DFT results

hexagonal CaSiTeO₆ in P6̄c2, no. 188, +4.5% uniaxial strain along [0001] / r²SCAN / minimum optical phonon frequency ω_min at the Γ point (imaginary modes negative): 54.98 cm-1 / average ε∞: 3.142 / directionally averaged long-wavelength refractive index: 1.773 / optical anisotropy Δn (ne − no): -0.136
NiGe in P4/nmm, -4.5% biaxial strain in the (110) plane / r²SCAN / a-axis length: 3.275 Å / lattice parameter c: 4.553 Å / theoretical density: 8.957 g/cm³ / mean nearest-neighbour (NN) spacing: 2.240 Å / minimum first-shell distance around Ni: 2.240 Å / longest Ni bond length in the first coordination shell: 2.779 Å
orthorhombic YScO₃ in Imma, no. 74, at 10 GPa / r²SCAN / a-axis length: 5.486 Å / b lattice parameter: 7.901 Å / lattice parameter c: 5.463 Å / theoretical density: 5.101 g/cm³ / mean nearest-neighbour (NN) spacing: 2.072 Å / minimum first-shell distance around Sc: 2.027 Å; vs observed: YScO3 (perovskite, Pnma) at ambient pressure: density = 4.931 g/cm³ (from unit-cell volume)
CaIr2As2 in I4/mmm, on the lattice of SrIr2As2 / HSE06 / mean density of states in a window of roughly ±0.2 eV centred on EF: 0.333 states/eV per atom